compound; system; theory; r(C-Ti) at the TS, bond formed [Å]; r(Si-F) at the TS, bond formed [Å]; interatomic Si-C distance in the activated complex (bond cleaved by the reaction) [Å]; interatomic F-Ti distance in the activated complex (bond cleaved by the reaction) [Å]; lower bound on the imaginary frequency of the transition state [cm⁻¹]
fluorinated anatase TiO2(101), with 10.3 F per nm²; ligand transfer F* + Si(CH3)4 → CH3* + SiF(CH3)3, which hands CH3 to a top Ti atom (originally bonded to 4 O and 2 F), 1.16 nm² cell; r2SCAN+rVV10; 2.16; 2.23; 2.41; 1.91; 135